Simulation summary

LaFeCN in P4/nmm by MS2 -> density of states within about 0.2 eV of the Fermi level 0.372 states/eV per atom